Computed values

[r²SCAN+rVV10] bare Ru(0001) slab, surface Ru atom (bonded to 9 Ru, and to S of the adsorbate; level with the adsorbate-free surface's top heavy atom; one of 2 alike) beside reacted BuSH (split into C4H9S (on Ru) and H (on Ru)), coverage 0.99 per nm² (remark: other products may be lower): smallest bonded Ru–Ru distance = 2.59 Å, Ru-Ru bond length (max) = 2.80 Å, Ru–S bond length to the adsorbate = 2.31 Å